Calculations on ordered BiIn0.5Ga0.5CO (P3m1) with HSE yield a theoretical band-gap energy of 1.3 eV.

Calculations on Ni6Al5Si (Cmmm) with SevenNet-l3i5 (machine-learned potential) yield a polycrystalline shear modulus in the Voigt-Reuss-Hill approximation of 36.91 GPa, an isotropic Young's modulus in the Voigt–Reuss–Hill (VRH) scheme of 103.2 GPa, a Poisson's ratio (Voigt–Reuss–Hill average) of 0.398, a longitudinal wave velocity of the polycrystalline aggregate of 6.034 km s⁻¹, a polycrystalline transverse sound velocity of 2.480 km s⁻¹ and a θD from elastic constants of 366.2 K.

Calculations on Cs3H2F (Immm) with r2SCAN+D3(BJ) yield an E − E(Cmcm) of -1.31 meV per atom.

Calculations on ordered Na0.5Li0.5PbCl3 (R3) with r²SCAN yield a mean atomic volume of 27 A^3/atom.

Calculations on MgTaOs2 (P4/mmm) with r²SCAN yield a heat of formation of -0.2 eV per atom.

With GGA-PBEsol, we obtain for Y3CoTe (P21/m) (remark: without LO-TO splitting) a highest phonon wavenumber at q = 0 (without LO–TO splitting) of 209 1/cm.

Calculations on MnNi5Ga6 (Immm) (+1% biaxial strain in the (001) plane) with r²SCAN (remark: not the ground state; doubtful: it relaxed to a cell whose proportions differ from the given one's by over 8%) yield a DOS within ~0.4 eV of EF of 0.462 states/eV per atom, a spin polarisation in the vicinity of the Fermi level of -11.44 %, a highest spin magnetic moment among all atomic sites of 3.464 μ_B, a total energy per atom referenced to zero strain of 1.676 meV per atom and an average in-plane normal stress (+ tensile, − compressive) of 2.034 GPa.

With HISS+SOC, we obtain for NiAs-type PtSn a theoretical band-gap energy of 0.0 eV. In experiments on it, the band gap is 0 eV (B8_1, a metal, no gap).

With HSE, we obtain for Na4K2I5Cl (C2/m) (+3.6% shear strain between [010] and [001]) (remark: doubtful: the differences between the cells may be largely numerical noise or rounding) a theoretical direct gap Eg,dir of 4.509 eV.

With HSE, we obtain for Na4IrS4 (C2/m) (remark: not the ground state) a net spin moment of 0.3 Bohr magnetons per atom.

With rSCAN, we obtain for HfCuPb (Pnma) a theoretical band-gap energy of 0.0 eV.

Calculations on Ag2LiSbSe4 (I-42m) with HSEsol yield a mean atomic volume of 26 A^3/atom.